At the DFT (r2SCAN) level, F on O's site next to interstitial H in alpha-Al2O3 in R-3c (charge -2, C1 symmetry, local vibrational mode: the highest of 3, an asymmetric Al-H-Al stretch) (remark: rough, as the stretch pulls hard on its neighbours) shows a harmonic wavenumber of 2524 cm-1, a harmonic wavenumber (80-site cell, one k-point) of 2506 cm-1 and a harmonic wavenumber (D in place of the defect's H) of 1802 cm-1.
At the PBEsol on r²SCAN geometries level, gallium in place of an tungsten atom in amorphous W2N (mean value over the sites sampled) (remark: not checked against measurements; a learned potential made the glass; some hops end in hardly any well; only 1 site gave a value; sites were chosen for an easy hop of the host's atom) shows a barrier to hop into a neighbouring W vacancy of 2.03 eV and an activation energy of the vacancy hop relative to W's own (barrier difference less binding) of -1.05 eV.
At the hybrid DFT (HSE06) level, C at an interstitial site in Si (charge +1, spin 1/2, about C2v symmetry, nucleus: Si with 4 Si at 2.34 to 2.36 Å, 6.77 Å from the atom with the most spin, mean of 4 alike) (remark: the isotropic part lacks core polarization) shows an isotropic ²⁹Si hyperfine coupling a of -3.69 MHz and an axial ²⁹Si hyperfine coupling b (A∥ = a + 2b) of -0.28 MHz.
According to ωB97M-V//PBE0-D3(BJ), the gas-phase reaction BH2I → BI + H2 (remark: not checked against measurements) has a reaction enthalpy at 298 K of 289.4 kJ/mol.
According to hybrid DFT (HSE06), chlorine substituting for oxygen in amorphous indium zinc oxide with In:Zn = 2:1 (remark: a learned potential made the glass; not checked against measurements; the sites that gave a value needn't be typical) has a standard deviation over sites of the reaction energy of filling the O vacancy (from ½Cl2, charge 0 when empty and +1 when filled, Fermi level at the conduction band minimum) of 0.30 eV.
At the r²SCAN+rVV10 level, bis(acetylacetonato)dioxomolybdenum adsorbed on AlN(0001), with NH2 on three in four of the top Al atoms and NH3 on the rest (1.00 nm² cell) (remark: crowded by its periodic images; the polar slab has an unscreened field) shows a change in the cell's dipole moment on adsorption (positive if its positive end points outward) of 0.12 e Å, a zero-point correction to the adsorption energy of 0.02 eV and a harmonic entropy of adsorption (250 °C, 1 bar) of -214 J/(mol K).
According to PBEsol on HSE06 geometries, a defect pair of substitutional Al on the Si site and F at an interstitial site in quartz (SiO2) in P3_221, no. 154 (charge +1, spin 1/2, about C1 symmetry, nucleus: Si with 4 O at 1.60 to 1.62 Å, 3.63 Å from the atom with the most spin) (remark: a lower, rearranged state exists; HSE06, which gave the structure, may spread the hole too far) has a net spin on the atom (in its Voronoi cell) of -0.002 electrons.
At the RPBE//rev-vdW-DF2 level, an adlayer of SiH on Si-terminated tetragonal WSi2(112) (1.24 nm² cell) (remark: not checked against measurements; at best metastable in rev-vdW-DF2) shows a mean formation energy per adsorbate (14.5 per nm², against SiH4(g) and H2(g)) of 0.49 eV.
According to DFT (r2SCAN), an In atom (bonded to 5 O; to 6 O without the defect; 2.29 Å from the defect) at an O vacancy (charge 0; the missing O was bonded to 1 In and 3 Zn; nearest metals Zn at 1.5 Å, Zn at 1.7 Å, Zn at 1.8 Å, In at 2.3 Å and Zn at 3.3 Å) in amorphous In-Ga-Zn oxide (In:Ga:Zn = 1:1:4) (remark: such values missed their lab check, which had only other elements; a learned potential made the glass) has a quadrupole coupling C_Q of ¹¹⁵In of -391 MHz and a field-gradient asymmetry η of 0.43.
According to DD-PBE0 + transition-state theory with r²SCAN prefactors, interstitial H in amorphous Ga-Zn oxide (Ga:Zn = 1:2) (remark: a learned potential made the glass; the activation energy is too high, to judge by measurements) has a standard deviation over samples of the activation energy of the defect's diffusivity (charge +1, 100 to 400 °C) of 0.11 eV.
According to LC-ωPBE-D3(BJ)/SMD//B3LYP-D4, the aqueous cleavage of the Ga-O bond of Ga(OH)2(H2O)-OSn(OH)3 (a cluster model of an oxide of In, Ga, Zn or Sn, such as IGZO or ITO) by OH⁻ (3 further explicit waters, etchant at 1 mol/L, hydrolysis) (remark: this method missed its lab check; the metal has fewer neighbors than in many solids, so may react far more easily than its film; the metal may hold too few waters; ωB97M-V's barriers on metals are below measured ones; forms with a further bridge, which can be much lower, were left out) has a Gibbs energy barrier at 25 °C (largest rise from the reactants or any minimum reached first) of 23.8 kJ/mol and a log10 of the Eyring rate per bond in s⁻¹ (25 °C, 1 mol/L of etchant) of 8.6.
According to HSE06-D3(BJ)//r²SCAN+rVV10, the reaction Ru(CO)3(tmm·H)* + H2 → RuH(CO)3* + tmm·H2 on hydroxylated monoclinic ZrO2(-111), with 4.5 bridging OH per nm², carrying the product of O-H* + Ru(tmm)(CO)3 → O-Ru(CO)3(tmm·H)* (1.33 nm² of surface per supercell) (remark: not checked against measurements) has an activation barrier (from the adsorbed state) of 1.20 eV, a transition-state energy (relative to the separated reactants) of 1.05 eV, a reaction energy (from the separated reactants to the adsorbed products) of -0.68 eV, a reaction energy (from the separated reactants to the separated products) of 0.43 eV, a reaction energy (from the separated reactants to the separated products, with the surface annealed) of -0.88 eV and a desorption energy of the gaseous product of 1.11 eV.
At the DFT (r2SCAN) level, O-vacancy defect near the interface of an amorphous Al2O3 film on amorphous InGaZn4O7 (z = 5.0 Å into a-InGaZn4O7 (z = 0 at interface 1), bonding neighbors: 1 Ga, 3 Zn, EF = 0 at the a-InGaZn4O7 VBM, O2 molecules as chemical potential reference) (remark: one site in one model; includes a wider rearrangement of the stack; not checked against measurements) shows a formation energy (charge +1) of 2.67 eV and a formation energy (charge 0) of 3.01 eV.
At the r²SCAN+rVV10 on rev-vdW-DF2 geometries level, an ordered monolayer of the carboxylic acid C13H26O2 (R-COOH → RCOO* + ½ H2, R = dodecyl) on adsorbate-free Cu(111) surface (5.21 molecules/nm², 2 per cell) (remark: this kind of calculation missed its lab check; such changes were mostly too negative) shows a change in work function on coating of -1.10 eV.
According to DFT (r2SCAN), a Ga atom (neighbours O at 1.80, 1.86 and 1.89 Å; nearest metal Ga at 2.92 Å; 1.84 Å from the defect) with the most spin in its sphere at an O vacancy (charge +1; the missing O was bonded to 1 In and 3 Ga; nearest metals Ga at 1.8 Å, Ga at 1.8 Å, Ga at 2.3 Å, In at 2.8 Å and Ga at 3.1 Å) in amorphous indium gallium oxide with an atomic In:Ga ratio of 1:2 (remark: not checked against measurements; a learned potential made the glass; this method's Ga and In couplings were 30 to 70% too small in two measured radicals; the isotropic part lacks core polarization; this form is never the stable one in HSE06) has an isotropic ⁶⁹Ga hyperfine coupling of 2123 MHz, a principal ⁶⁹Ga hyperfine value (smallest in size) of 2051 MHz, a principal ⁶⁹Ga hyperfine value (middle in size) of 2053 MHz and a principal ⁶⁹Ga hyperfine value (largest in size) of 2266 MHz.
According to RPBE, a regular Al-O bond near the interface of amorphous Al2O3 on amorphous SiO2 (0.6 Å into the amorphous Al2O3 from interface 1, total charge 0, reaction: Al-O + H2 → Al-H + H-O) (remark: one path at one site in one model; not checked against measurements) has a forward barrier of 1.95 eV, a reverse barrier of 0.82 eV and a reaction energy (final less initial state) of 1.13 eV.
According to DFT (r2SCAN), O-vacancy defect near the interface of an amorphous HfO2 film on amorphous InGaZn4O7 (0.6 Å into the amorphous InGaZn4O7 from interface 1, total charge 0, reaction: the O vacancy + H2 → 2 H on its cations) (remark: one path at one site in one model; the H2 is bound to the site; the products have a lower arrangement; not checked against measurements) has a reverse barrier of 1.36 eV.
At the r²SCAN+rVV10 level, the band of the skeletal bend at Ge bonded to three Ge and O (mixed with the Hf-O stretch of OH bonded to Ge and Hf; antisymmetric Hf-Cl stretch of Cl bonded to Hf; one mode per cell) at the reacting site after the step O-H* + HfCl4 → O-HfCl3* + HCl on Ge(100)-(2×1), with one OH and one H on each dimer, and every OH on the same side of the row (1.3 nm² cell) (remark: not checked against measurements; this method's intensities are noisy on Si and Ge, and weak ones by twofold or more; the product may have lower forms) shows an infrared intensity (per cell, field normal to the surface) of 3.3 km/mol.
According to rev-vdW-DF2, atomic F adsorbed on Mo(321) has a shortest bond from adsorbate F to surface Mo of 2.10 Å.
At the r²SCAN+rVV10//rev-vdW-DF2 level, the reaction Ru(C2H5)* → Ru* + C2H5* on Ru(0001) (remark: this method puts whole depositions too far uphill) shows a reaction energy (each species adsorbed separately) of 0.07 eV.
At the hybrid DFT (HSE06) level, substitutional Fe on the Si site in sinoite (Si2N2O) (charge -2, spin 2, about C1 symmetry, nucleus: Si with 1 O at 1.65 Å and 3 N at 1.65 to 1.75 Å, 3.06 Å from the atom with the most spin) (remark: the isotropic part lacks core polarization) shows a principal ²⁹Si hyperfine value (smallest in size) of -1.47 MHz, a principal ²⁹Si hyperfine value (middle in size) of -1.90 MHz and a principal ²⁹Si hyperfine value (largest in size) of -3.29 MHz.
According to LC-ωPBE-D3(BJ)/SMD//B3LYP-D4, Ga–As oxidation by H2O2(aq) in GaAs modeled as the Ga(OH)2(H2O)-AsH2 cluster (stepwise oxidation, etchant concentration 1 mol/L, no extra explicit H2O) (remark: this method missed its lab check; B3LYP-D4 and ωB97M-V disagree, so the saddle may be misplaced; the metal has fewer neighbors than in many solids, so may react far more easily than its film; the metal may hold too few waters; ωB97M-V's barriers on metals are below measured ones) has a Gibbs energy barrier at 25 °C (largest rise from the reactants or any minimum reached first) of 145.8 kJ/mol and a log10 of the Eyring rate per bond in s⁻¹ (25 °C, 1 mol/L of etchant) of -12.8.
At the transition-state theory on r²SCAN+rVV10 level, the reaction Ru(EtCp)2 → C14H17Ru* + H* (by C-H scission, and then H2O leaves to the gas; Ru(EtCp)2 = bis(ethylcyclopentadienyl)ruthenium) at a full inhibitor layer of aniline (bound by aniline + OH* → C6H6N* + H2O; 3.6 per nm²), less one molecule per cell, on wurtzite CoO(0001) with 5.7 bridging OH per nm² (a model of cobalt's native oxide) (1.40 nm² cell, gas at 10 Pa) (remark: not checked against measurements; an unconfirmed saddle; other bonds change too; the reference layer relaxed to a lower form; with estimated vibrations) shows a log10 of the reverse rate constant in s⁻¹ (250 °C) of 10.5.
At the ωB97M-V/SMD//B3LYP-D4 level, the aqueous reaction SiF3-NHSiH3 + H3PO4 + H3O⁺ (Si–N cleavage, silicon nitride cluster model) (3 additional explicit water molecules, 1 M preassociated etchant, associative pathway) (remark: this method missed its lab check; ωB97M-V's Si-N barriers are far below those from measured etch rates) shows a Gibbs energy barrier at 25 °C (largest rise from the reactants or any minimum reached first) of 53.8 kJ/mol and a log10 of the Eyring rate per bond in s⁻¹ (25 °C, 1 mol/L of preassociated etchant) of 3.4.
According to PBE0-D3(BJ)/SMD//B3LYP-D4, the aqueous cleavage of the Sn-O bond of Sn(OH)3-OSn(OH)3 (a cluster model of SnO2) by F⁻ (4 further explicit waters, etchant at 1 mol/L, a path on which the metal first binds the new group) (remark: this method missed its lab check; the metal has fewer neighbors than in many solids, so may react far more easily than its film; the metal may hold too few waters; ωB97M-V's barriers on metals are below measured ones; forms with a further bridge, which can be much lower, were left out) has a Gibbs energy barrier at 25 °C (largest rise from the reactants or any minimum reached first) of 49.2 kJ/mol and a log10 of the Eyring rate per bond in s⁻¹ (25 °C, 1 mol/L of etchant) of 4.2.
According to ωB97X-D3(BJ), gaseous SiOBr2⁺ (doublet, cation of: dibromooxosilicon) has a zero-point energy of 0.157 eV.
According to DFT (r2SCAN), interstitial O in bixbyite In2O3 in Ia-3, no. 206 (charge +1, C1 symmetry, atom: the defect's O, with 1 O and 2 In as neighbours) has an on-site force constant (stiffest axis, with all other atoms held) of 33.8 eV/Å², an on-site force constant (middle axis, with all other atoms held) of 10.4 eV/Å² and an on-site force constant (softest axis, with all other atoms held) of 2.40 eV/Å².
At the HSE06 on r²SCAN geometries level, an In atom (bonded to 6 O; 3.63 Å from the defect) at an O vacancy holding one H (charge -1; as H on metal; the missing O was bonded to 3 In and 1 Ga; nearest metals In at 1.7 Å, Ga at 2.2 Å, In at 2.2 Å, Ga at 2.5 Å and Ga at 3.5 Å) in amorphous indium gallium oxide with an atomic In:Ga ratio of 2:1 (remark: such values missed their lab check, which had only other elements; a learned potential made the glass; metals trap two of the electrons, and in HSE06 such forms are almost never as stable as charge +1; the sign means little, as η is near 1) shows a quadrupole coupling C_Q of ¹¹⁵In of 81 MHz.
At the PBE0-D3(BJ)//ωB97X-D3(BJ) level, the gas-phase dissociation Si(vinyl)Cl2 → SiCl2 + C2H3 (remark: not checked against measurements) shows a bond dissociation energy at 0 K of 2.50 eV.
According to DFT (r2SCAN), an In atom (neighbours O at 2.02, 2.15, 2.15, 2.23 and 2.37 Å; nearest metal Zn at 2.96 Å; 2.27 Å from the defect) at an O vacancy holding one H (charge 0; as H on metal; the missing O was bonded to 1 In, 1 Ga and 2 Zn; nearest metals In at 1.7 Å, In at 2.2 Å, In at 2.3 Å, Zn at 2.9 Å and Ga at 3.4 Å) in amorphous 4:2:3 indium-gallium-zinc oxide (remark: not checked against measurements; a learned potential made the glass; this method's Ga and In couplings were 30 to 70% too small in two measured radicals; the isotropic part lacks core polarization; this form is never the stable one in HSE06) has an isotropic ¹¹⁵In hyperfine coupling of 544 MHz, a principal ¹¹⁵In hyperfine value (smallest in size) of 508 MHz, a principal ¹¹⁵In hyperfine value (middle in size) of 510 MHz and a principal ¹¹⁵In hyperfine value (largest in size) of 614 MHz.
At the r²SCAN-D4//ωB97X-D3(BJ) level, the gas-phase electron-impact dissociative ionization SbI3 + e⁻ → I⁺ + SbI2 + 2e⁻ (remark: not checked against measurements) shows a thermochemical threshold energy at 0 K of 12.41 eV.
According to DFT (r2SCAN), an O atom (bonded to 1 In, 2 Ga and 1 Zn; 2.52 Å from the defect) at interstitial H (charge +1; as a hydroxyl; nearest metals Ga at 2.4 Å, In at 2.5 Å, Ga at 2.5 Å, Zn at 2.6 Å and Ga at 2.9 Å) in amorphous 2:2:1 indium-gallium-zinc oxide (remark: such values missed their lab check; a learned potential made the glass) has a quadrupole coupling C_Q of ¹⁷O of -3.22 MHz and a field-gradient asymmetry η of 0.38.